Computed values

Q: What does DFT (LDA) give for Ge4SSeTe2 (C2/m) (at 2 GPa)?
A: The distance from selenium to the furthest atom in its first coordination sphere is 2.749 angstrom and the relative volume change is -2.840 %.